SCAN+rVV10 gives tetragonal AuSn4 (I41/a) a DOS within ~0.2 eV of EF of 0.478 states/eV per atom.

TASK gives SrSiO3 (Pm-3m) (-1.5% biaxial strain in the (001) plane) a calculated band-gap energy of 5.44 eV.

GGA-PBEsol gives Y2WO6 (C2/m) a calculated Eg^dir of 2.174 eV.

MACE-MPA-0 (machine-learned potential) predicts that tetragonal Pb3Cd2S5 (I4/mmm) (remark: without LO-TO splitting) has a maximum zone-center phonon frequency (no LO-TO splitting) of 279 1/cm.

PET-MAD-S 1.6 (machine-learned potential) predicts that rhombohedral BaCaPCl (R3m) has an enthalpy of formation of -1.94 eV per atom.

SevenNet-0 (machine-learned potential) predicts that rhombohedral Y8S3 (R-3m) has a VRH shear modulus G of 13.47 GPa, a Hill-averaged Young's modulus of 37.42 GPa, an elastic constant C11 of 69.72 GPa, an elastic constant C12 of 41.16 GPa, an elastic constant C13 of 52.21 GPa and an elastic constant C33 of 89.72 GPa.

GGA-PBEsol predicts that tetragonal V2MoNi (P4/mmm) (pressure: 1.5 GPa) has a calculated band-gap energy of 0.00 eV.

AM05 predicts that tetragonal PbZn4Se5 (I-4m2) (remark: doubtful: it includes the strain energy of another functional's geometry) has an enthalpy of formation of -0.56 eV per atom.

SOGGA predicts that trigonal HfSn3S6Se2 (P3m1) (remark: doubtful) has a mean electronic dielectric constant ε∞ of 7.942 and a zero-frequency electronic refractive index (directional average) of 2.818.

GGA-PBEsol predicts that trigonal Ba6NiAu (P-31c) (shear strain of +2.25% between the [1-100] and [0001] directions) has a DOS within ~0.4 eV of EF of 0.921 states/eV per atom, an E_strained − E_unstrained of 0.601 meV/atom and a τ_shear of 0.183 GPa.

PET-OMAD-S (machine-learned potential) gives orthorhombic La4Ir3Sn (Pmm2) (pressure: 3 GPa) (remark: doubtful: it relaxed to a cell whose proportions differ from the given one's by over 8%) a V/N of 24.2 A^3/atom.

r2SCAN meta-GGA predicts that cubic TlPdF3 (Pm-3m) has a VRH Poisson's ratio of 0.390, a polycrystalline longitudinal sound velocity of 3.779 km s⁻¹, a transverse sound velocity vt of the polycrystalline aggregate of 1.603 km s⁻¹ and a Debye temperature ΘD from the average sound velocity of 215.9 K.